First-principles data

Within DFT (PBEsol), CuAl6Sb2 (space group P-62m, No. 189) (remark: doubtful) is found to have a density of states within about 0.2 eV of the Fermi level of 0.406 states/eV per atom.
Within DFT-LDA, TiSn3SSe7 (space group P3m1, No. 156) (pressure: 1 GPa) is found to have a volume of 22.6 Å³ per atom.
FePtPdNi (space group I-4m2) was studied in SevenNet-l3i5 (machine-learned potential), where its volume equals 13.4 Å³ per atom.
Within HSE06 hybrid DFT, NbAg3 (space group P4/nmm, No. 129) is found to have a calculated band gap of 0.00 eV.
BaScAlO4 (space group Imma) was studied in PBE0, where its calculated smallest direct gap equals 5.399 eV.
Zr3Zn4Si2 (space group P-62m, No. 189) was studied in DFT (PBEsol), where its volume equals 16.1 Å³ per atom.
RbCuInF6 (space group P312, No. 149) was studied in rev-vdW-DF2 (remark: doubtful: it includes the strain energy of another functional's geometry), where its formation energy equals -2.32 eV per atom.
LiCa2AgP2 (space group P-6m2, No. 187) was studied in SevenNet-0 (machine-learned potential), where its formation energy equals -0.88 eV per atom.